m-zirconia, Se(O) defect, charge +3, spin 1/2, on the O site with 3 Zr at a mean 2.09 Å, about C1 symmetry by hybrid DFT (HSE06) (remark: this charge is never the stable one) => net spin on all the O atoms 0.46 electrons, net spin on all the Se atoms 0.48 electrons, net spin on all the Zr atoms 0.06 electrons